First-principles data

compound; symmetry; system; theory; volume [Å³ per atom]
MnRu4Pb3; #139; under biaxial strain of -0.8% in the (001) plane; PBEsol; 16